Calculated properties

HfZrInAl (space group P4mm), Fe substituting for Al, 1 in 8
functional: r²SCAN
energy of substitution: 1.06 eV